First-principles data

r2SCAN ΔSCF on r2SCAN+rVV10 geometries run on Si(110), with one H on each top Si atom, surface Si atom (bonded to 2 Si, and to 2 F of the adsorbate; 1.1 Å above the adsorbate-free surface's top heavy atom) beside reacted F2 (split into 2 × F (on Si)), coverage 0.80 per nm² (remark: other products may be lower) finished: core-level Si 2p3/2 binding energy (from the vacuum level of the adsorbate-free surface, calibrated to one measured line) = 106.34 eV, core-level Si 2p3/2 binding-energy shift (relative to the substrate's own line) = 2.45 eV, initial-state part of the Si 2p3/2 shift (relative to the substrate's own line) = 1.38 eV, final-state (screening) part of the Si 2p3/2 shift (relative to the substrate's own line) = 1.07 eV
r2SCAN+rVV10 run on C-alloyed polar Pca2₁ ZrO2 with C on 3.12% of cation sites, zero stress, one Zr31CO64 special quasirandom structure (SQS) (remark: not checked against measurements) finished: Hill bulk modulus = 204 GPa, Hill shear modulus = 101 GPa
r2SCAN-D4//ωB97X-D3(BJ) run on FeO⁺ + Br + 2e⁻ channel in electron ionization of gaseous FeOBr (remark: not checked against measurements) finished: thermochemical threshold energy at 0 K = 12.18 eV
r2SCAN meta-GGA run on amorphous In-Ga mixed oxide with a molar In-to-Ga ratio of 1:2, Ga atom (bonded to 4 O; 3.49 Å from the defect) at interstitial H (charge +1; as a hydroxyl; nearest metals Ga at 2.4 Å, Ga at 2.5 Å, In at 2.6 Å, In at 2.9 Å and In at 3.1 Å) (remark: such values missed their lab check; a learned potential made the glass) finished: quadrupole coupling C_Q of ⁷¹Ga = 14.3 MHz, field-gradient asymmetry η = 0.60
PBEsol ΔSCF on r2SCAN geometries run on zinc-blende AlAs (F-43m), arsenic vacancy neighboring an aluminum vacancy, charge -2, atom: As with 3 Al at 2.40 to 2.42 Å, 2.2 Å from the defect (remark: such values missed their lab check) finished: core-level As 3d binding-energy shift (relative to the perfect crystal) = -1.37 eV
r2SCAN + Boltzmann transport run on LiIrGa2 (Fm-3m) (remark: this method missed its lab check) finished: phonon-limited resistivity at 295 K = 17.5 μΩ cm, phonon-limited resistivity at 373 K = 22.3 μΩ cm, phonon-limited resistivity at 673 K = 40.6 μΩ cm
r2SCAN+rVV10 run on free-standing rs-ZnO(110) (bulk space group Fm-3m, thickness of 16 cation layers), bare surfaces (remark: not checked against measurements) finished: spacing between cation layers 7 and 8 (counted from the surface, mean of both faces) = 1.502 Å, spacing between cation layers 8 and 9 (counted from the surface, mean of both faces) = 1.509 Å
r2SCAN meta-GGA run on tetragonal HfO2, molybdenum in an interstitial position (remark: the spin is unsure; a lower state may be missing) finished: unpaired electrons (charge 0) = 0.0
optB88-vdW//r2SCAN+rVV10 run on bare tungsten(110), reaction MoCp2H2 → MoH(C5H5)2* + H* (MoCp2H2 = bis(cyclopentadienyl)dihydridomolybdenum) at a full inhibitor layer of butanethiol (bound by BuSH → C4H9* + S* + ½ H2; 2.7 per nm²), less one molecule per cell,, surface cell area 1.48 nm² (remark: not checked against measurements; the inhibitors move aside, over an unknown barrier) finished: reaction energy (from the separated reactants to the adsorbed products) = -2.91 eV
ωB97M-V//ωB97X-D3(BJ) run on gas-phase dissociation SF4Br⁺ (in loosely held pieces) → SF3Br + F⁺ (remark: not checked against measurements) finished: dissociation energy at 0 K = 10.46 eV
DFT (PBEsol) run on Ni5Al3 (Cmmm), migration of a lattice Ni atom into a neighboring V_Ni site, 2.47 Å hop from Ni 2a to Ni 4e, jump vector (0.25, 0.25, 0) in fractional coordinates, a < b (remark: not checked against measurements) finished: energy barrier = 1.25 eV, energy barrier of the reverse jump = 0.96 eV
RPBE//rev-vdW-DF2 run on AlCl3(ads) → AlCl2(ads) + Cl(ads) on Al-terminated Al3Ti(110) (remark: this method puts whole depositions too far uphill) finished: reaction energy (each species adsorbed separately) = 0.14 eV
HSE06 hybrid DFT run on Al_Hf substitution in the Ti3AlC(001)/amorphous HfO2/Ti3AlC(001) sandwich, 2.9 Å from the outermost atomic plane of the electrode at interface 1, coordinated by 1 Al and 5 O, 7.2×10¹³ cm⁻² (remark: one site in one model; includes a wider rearrangement of the stack; another form of the defect shifts it differently; run without spin; only its sign was checked against measurements) finished: shift of the electron barrier (positive if the effective work function rises) = -0.23 eV
CCSD(T)//ωB97X-D3(BJ) run on IrCl2⁺ + OH + 2e⁻ channel in electron ionization of gas-phase IrCl2(OH) (remark: not checked against measurements; a ground state's spin is unsure) finished: thermochemical threshold energy at 0 K = 12.58 eV
r2SCAN with HSE06 band edges run on tetragonal MgF2, antimony incorporated on the magnesium sublattice (remark: an unsure finite-size correction; the host's gap may be too narrow) finished: transition level above valence band (+3/+2) = 1.83 eV, transition level below conduction band (+3/+2) = 7.64 eV, transition level above valence band (+2/+1) = 2.08 eV, transition level below conduction band (+2/+1) = 7.38 eV, transition level above valence band (-2/-3) = 9.01 eV, transition level below conduction band (-2/-3) = 0.46 eV
harmonic transition-state theory on rev-vdW-DF2 run on Ni(PF3)3(ads) → Ni(PF3)2(ads) + PF3(ads) on mixed-terminated (Al/Ni) NiAl(110) (remark: this method missed its lab check on barriers; an earlier saddle may be higher) finished: log10 of the forward rate constant in s⁻¹ (200 °C) = 10.2, log10 of the forward rate constant in s⁻¹ (300 °C) = 10.6, log10 of the forward rate constant in s⁻¹ (400 °C) = 10.9, log10 of the backward rate constant in s⁻¹ (300 °C, per site at unit coverages) = 7.5
r2SCAN+rVV10 run on Cl-covered Si(001)-2×1, neutral Ga atom on Si's site, 2.36 nm² cell (remark: this method missed its lab check) finished: segregation energy from the ninth atomic layer to the top atomic layer (negative if favourable) = -0.07 eV, segregation energy from the ninth atomic layer to the second atomic layer (negative if favourable) = 0.04 eV, segregation energy from the ninth atomic layer to the third atomic layer (between the dimer rows) (negative if favourable) = -0.13 eV, segregation energy from the ninth atomic layer to the third atomic layer (under a dimer row) (negative if favourable) = 0.11 eV, segregation energy from the ninth atomic layer to the fourth atomic layer (between the dimer rows) (negative if favourable) = -0.08 eV, segregation energy from the ninth atomic layer to the fourth atomic layer (under a dimer row) (negative if favourable) = 0.09 eV
PBE0-D3(BJ) on r2SCAN+rVV10 geometries run on amorphous SiBCN network in which 8% of the atoms are hydrogen (simulation cell Si28B24N54C8H10), reaction Si-C + H2 → Si-H + H-C of one molecule with one Si-C bond, at one 1.77 Å bond picked for a low transition state and for a low product, with the attacked Si bonded to 2 N and 1 C, and the leaving C to 1 B and 2 Si at angles of 110° and 117° to the bond (remark: not checked against measurements; the glass is a bond-switching model; this glass's gap and easiest reactions may be those of defects) finished: energy of the molecule beside the bond before it reacts (relative to the free gas and the empty glass) = -0.16 eV
DFT (PBEsol) run on wurtzite GaN with 4.17% Nd on the cation sublattice, zero stress, one Ga46Nd2N48 special quasirandom structure (SQS) (remark: not checked against measurements) finished: longitudinal sound speed along c at open circuit = 7.56 km/s
RPBE//rev-vdW-DF2 run on the reaction Co(CH3CH(CH2)NC(CH3)NCH(CH3)CH3)(iPr-amd)* → Co(iPr-amd)* + CH3CH(CH2)NC(CH3)NCH(CH3)CH3* on Co/Si-terminated CoSi(100), iPr-amd: N,N'-diisopropylacetamidinate (remark: this method puts whole depositions too far uphill) finished: reaction energy (each species adsorbed separately) = -1.25 eV
r2SCAN ΔSCF on HSE06 geometries run on amorphous SiO2 on amorphous InGaZnO4 (model 2), Si atom (bonded to 3 O at 1.62 to 1.64 Å and 1 Si at 2.49 Å; 1.5 Å from the defect's centre; 4.9 Å into the amorphous SiO2 from the interface) at an O vacancy (charge 0; 4.4 Å into the amorphous SiO2 from the interface) in a stack (remark: atoms' shifts narrowly missed their lab check; one small model of the interface; the frozen core made Si's shifts 12% too large in test molecules) finished: core-level Si 2p binding-energy shift (relative to the same atom without the defect) = -0.68 eV
HSE06 hybrid DFT run on 4H-SiC, nitrogen incorporated on the carbon sublattice neighboring arsenic incorporated on the silicon sublattice, 4H polytype, charge +1, spin 1/2, on the hexagonal site of C and the quasi-cubic site of Si, about Cs symmetry, nucleus: Si with 4 C at 1.86 to 1.89 Å, 3.02 Å from the atom with the most spin, mean of 2 alike (remark: the isotropic part lacks core polarization) finished: principal ²⁹Si hyperfine value (smallest in size) = -28.0 MHz, principal ²⁹Si hyperfine value (middle in size) = -28.8 MHz, principal ²⁹Si hyperfine value (largest in size) = -34.5 MHz
r2SCAN ΔSCF run on amorphous multicomponent oxide with In, Ga and Zn cations in a mole ratio of 2:3:1, Zn atom (neighbours O at 1.99, 2.00, 2.06, 2.19 and 2.22 Å; nearest metal Zn at 2.76 Å), non-defective cell, melt-quench realization 2 (remark: not checked against measurements; a learned potential made the glass) finished: core-level Zn 2p binding-energy shift (relative to its element's mean in the defect-free film) = -0.04 eV
PBE0-D4//rev-vdW-DF2 run on gaseous WCl5 in the saturated vapor over solid W2Cl10, molecular lattice, sp. gr. P-1, primitive-cell Z = 1, hypothetical packing borrowed from the Mo congener (remark: the same calculation in rev-vdW-DF2 missed its lab check on differences between like compounds; melting and decomposition are ignored; the crystal's vibrations may need more k-points; the crystal's electronic state is unsure) finished: mole fraction (at the temperature where the vapor pressure is 1 Torr) = 1